Simulation summary

At the DFT (r2SCAN) level, LaRhF<sub>6</sub> (R-3) shows a mean Bader basin volume (La) of 19.4 Å³, a mean Bader basin volume (Rh) of 11.9 Å³ and a mean Bader basin volume (F) of 15.4 Å³.
According to DFT (r2SCAN), Ca<sub>4</sub>HfNb<sub>3</sub>N<sub>8</sub> (R-3m) has a mean Bader basin volume (Ca) of 11.2 Å³, a mean Bader basin volume (Hf) of 10.6 Å³, a mean Bader basin volume (Nb) of 10.9 Å³ and a mean Bader basin volume (N) of 13.6 Å³.